{"compound": "hydroxylated wurtzite ZnO(0001), with 5.6 bridging OH per nm²", "system": "surface O atom (bonded to H and 2 Zn; accepting an H bond from N; 0.4 Å above the adsorbate-free surface's top heavy atom) beside intact adsorbed HNMe2, coverage 0.92 per nm²", "method": "HSE06 ΔSCF on r2SCAN+rVV10 geometries", "remark": "the slab has an unscreened polarization field; the slab's own field lowers the top's lines by roughly 0.2 eV against the substrate's; a bond of the surface opens", "core-level O 1s binding energy (from the vacuum level of the adsorbate-free surface, calibrated to one measured line) [eV]": 534.53, "core-level O 1s binding-energy shift (relative to the substrate's own line) [eV]": 1.42}
{"compound": "N on Si's site near the interface of SiO2 on Si(001) (model 3)", "system": "Si side of interface 1, d = 7.3 Å", "method": "TASK", "remark": "one site in one model; one charge is only metastable; the same calculation in HSE06 missed its lab check", "transition level above valence band of Si (+1/0) [eV]": -0.02}
{"compound": "m-HfO2", "system": "magnesium–tungsten defect pair (Mg_Hf–W_Hf), spin-1 center in the -2 charge state, symmetry close to C1", "method": "r2SCAN on HSE06 geometries", "net spin on all the Hf atoms [electrons]": 0.09, "net spin on all the Mg atoms [electrons]": 0.00, "net spin on all the O atoms [electrons]": 0.45, "net spin on all the W atoms [electrons]": 1.45}
{"compound": "reaction Rh(acac)(cod)* → Rh(cod)* + acac* on Rh(111) precovered with 2.5 CH3 per nm²", "system": "1.57 nm² cell, acac: acetylacetonate, cod: 1,5-cyclooctadiene", "method": "harmonic transition-state theory on RPBE//rev-vdW-DF2", "remark": "the layer rearranges into a higher form than its reference, and a lower one may exist; the search may have missed a lower arrangement of the layer; DFT didn't follow the whole path; may be too fast, as any rise to the separated fragments isn't counted; the reactant is unbound in this method, so this means little", "log10 of the forward rate constant in s⁻¹ (200 °C)": 8.6, "log10 of the forward rate constant in s⁻¹ (300 °C)": 9.5, "log10 of the forward rate constant in s⁻¹ (400 °C)": 10.1}
{"compound": "reaction SiI* → I* + Si* on Si/Ti-terminated C54-TiSi2(131) (axes a < b < c)", "method": "harmonic transition-state theory on RPBE//rev-vdW-DF2", "remark": "no saddle was found on the path", "log10 of the forward rate constant in s⁻¹ (200 °C)": 13.0, "log10 of the forward rate constant in s⁻¹ (300 °C)": 13.0, "log10 of the forward rate constant in s⁻¹ (400 °C)": 13.1, "log10 of the backward rate constant in s⁻¹ (300 °C, per site at unit coverages)": 8.3}
{"compound": "H-passivated GaN(000-1)", "system": "reaction GeH4(g) + H* → GeH3* + H2(g) (exchange with a surface group; the molecule's Ge atom gives one of its own H atoms to the leaving group, and takes the surface's) at a surface N atom, θ_H = 0.75 ML, cell area 1.05 nm²", "method": "rev-vdW-DF2//r2SCAN+rVV10", "remark": "not checked against measurements", "adsorption energy before reaction (negative if bound) [eV]": -0.28, "reaction energy (from the separated reactants to the separated products) [eV]": 0.06, "reaction energy (from the separated reactants to the adsorbed products, before desorption) [eV]": 0.04, "desorption energy of the gaseous product [eV]": 0.02}
{"compound": "reaction NH3(a) + F(a) → NH2(a) + HF(a) on Al-terminated (110) D0₂₃-ZrAl3", "method": "harmonic transition-state theory on RPBE//rev-vdW-DF2", "log10 of the backward rate constant in s⁻¹ (300 °C, per site at unit coverages)": 7.7}
{"compound": "bixbyite In2O3", "space_group": "Ia-3", "system": "Te on O's site, net spin 0 μB at charge +6 and 1 μB at charge +5, in a metastable form at charge +6", "method": "HISS", "remark": "it has rearranged away from the named sites; a lower state was found; one charge is never the lowest (negative U); an unsure charge correction; one vibration describes it poorly; such values missed their lab check", "Huang Rhys factor (charge +6, from the geometry of charge +5)": 53, "effective phonon energy (charge +6, along the +6/+5 configuration coordinate) [meV]": 31, "effective phonon energy (charge +5, along the +6/+5 configuration coordinate) [meV]": 26}
{"compound": "H-covered In0.5Ga0.5P(001) (2×2)", "system": "band of the Zn-C stretch of CH3 bonded to Zn (one mode per cell) at the reacting site after the step Zn(CH3)2(g) + H* → ZnCH3* + CH4(g) (at a surface P atom; with one H on each dimer), 1.3 nm² surface cell", "method": "rev-vdW-DF2", "remark": "the product may have lower forms", "harmonic wavenumber [cm-1]": 563}
{"compound": "Sn diffusion along the coincidence interface of Cu(111) with Al-terminated α-Al2O3(0001)", "system": "matched at 13:4 surface cells, rotated by 13.9°, Al2O3 strained by -4.2% and -4.2%", "method": "RPBE", "remark": "the same calculation in r2SCAN missed its lab check; an idealized interface; the cell's two interfaces act on each other across the thin layer", "energy of the substitutional Sn above the most stable state of Sn there [eV]": 0.29}
{"compound": "C–C bond scission (C2* → 2 C*) on the Si–Ti-terminated (0001) surface of Ti5Si3", "method": "optB88-vdW//rev-vdW-DF2", "remark": "not checked against measurements; the program warned about an electronic state; an adsorbed atom has sunk below the surface", "reaction energy (each species adsorbed separately) [eV]": -3.68}
{"compound": "amorphous In-Ga-Zn oxide (In:Ga:Zn = 1:3:6)", "system": "Zn atom (bonded to 5 O; 3.28 Å from the defect) at an O vacancy holding two H (charge 0; as two H on metals; the missing O was bonded to 1 Ga and 3 Zn; nearest metals Ga at 1.6 Å, Zn at 2.1 Å, Zn at 2.2 Å, Zn at 2.7 Å and Zn at 3.4 Å)", "method": "DFT-r2SCAN", "remark": "such values missed their lab check; a learned potential made the glass", "quadrupole coupling C_Q of ⁶⁷Zn [MHz]": 33.7, "field-gradient asymmetry η": 0.14}